Simulation summary

compound; symmetry; system; method; remark; result
FeCoNiPt; #6; 2/2 superlattice; PET-OMat-S (machine-learned potential); -; volume 12.4 Å³/atom
Ni₂C; #194; -; HSE06 hybrid DFT; doubtful: it includes the strain energy of another functional's geometry; formation energy 0.33 eV/atom
Pt₂Rh₂CuAl₃; #25; 2/2 superlattice; r2SCAN meta-GGA; -; formation energy -0.91 eV/atom
KCuC2; P4/mmm; -; GGA-PBEsol; -; formation energy 0.36 eV/atom